Simulation summary

monoclinic hafnium dioxide (space group P21/c, No. 14), hafnium-site calcium adjacent to hafnium-site zirconium, charge -1, spin 1/2, about C1 symmetry, nucleus: Hf with 7 O at 2.03 to 2.34 Å, 2.04 Å from the atom with the most spin
functional: HSE06
remark: this charge is never the stable one; the isotropic part lacks core polarization
isotropic ¹⁷⁷Hf hyperfine coupling a: -26.5 MHz
axial ¹⁷⁷Hf hyperfine coupling b (A∥ = a + 2b): -1.03 MHz